DFT results

- near-interface Si dangling bond with three C neighbours in SiO$_2$ on the polar 4H-SiC surfaces, 0.8 Å into the 4H-SiC from interface 1, the Si face, (0001), of 4H-SiC against SiO2, total charge 0, reaction: Si• + H2 → Si-H + H: r2SCAN + harmonic transition-state theory (remark: one path at one site in one model; the released atom ends up bonded, not free; only H's modes are counted; no tunnelling; the same calculation in HSE06 missed its lab check) kinetic isotope effect on the forward rate, hydrogen over deuterium (at 125 °C) 3.6, kinetic isotope effect on the forward rate, hydrogen over deuterium (at 400 °C) 2.6, kinetic isotope effect on the reverse rate, hydrogen over deuterium (at 125 °C) 4.4, kinetic isotope effect on the reverse rate, hydrogen over deuterium (at 400 °C) 2.4